Simulation summary

Formula  Space group  Functional  Colour CIELAB (L*)  Colour CIELAB (a*)  Colour CIELAB (b*)  Colour CIELAB (C*)
Mg12InGa6  R-3, no. 148  r2SCAN  94  0.00  0.00  0.00
HfTiAuIn  P4mm, no. 99  r2SCAN  75  -1  4  4
Ca2Pd2In3  C2/m, no. 12  r2SCAN  80  -1  6  6
Ca2MgZn2  Cmmm, no. 65  r2SCAN  87  -4  8  9
Ni3CuZn2  P4/mmm, no. 123  r2SCAN  81  -1  12  12
Y2Ir4ZnGa3  P-4m2, no. 115  r2SCAN  79  2  -1  2
Eu2Os3B5  C2  r2SCAN  70  1  0.00  1
MnIrPdAl  I-4m2, no. 119  r2SCAN  81  0.00  2  2
BaMgAu4Ga2  R-3m, no. 166  r2SCAN  84  5  0.00  5
Ba2Cu5Zn12  R-3m, no. 166  r2SCAN  87  -2  2  2
Sc2Pd  Pnma, no. 62  r2SCAN  74  4  8  9
La3Ni3Cu  Cmcm, no. 63  r2SCAN  80  0.00  0.00  0.00
Sc3Hf4Zr  Pmm2, no. 25  r2SCAN  78  -1  0.00  1
Zr2Si  I4/mcm  r2SCAN  76  4  0.00  4
SrNiPdSi2  I-4m2, no. 119  r2SCAN  70  5  3  6
NbZnGaAl  I-4m2  r2SCAN  73  2  -1  2
Mg4PdPt5  Pmmm  r2SCAN  82  -2  4  5
Tc2N  P63/mmc, no. 194  r2SCAN  80  -1  -3  4
Ti2GaSi  P21/m, no. 11  r2SCAN  76  1  3  3
La6IrP2S3  C2/m  r2SCAN+rVV10  60  -5  -7  8
Ca2Pd12P7  P-3  r2SCAN  77  -1  10  10
Nb4SnB3  P63/mmc, no. 194  r2SCAN  77  -2  1  2
Sc2CuSb4  P-4m2  r2SCAN  78  0.00  -2  2
Sc2WRu3  Cmmm, no. 65  r2SCAN  80  0.00  1  1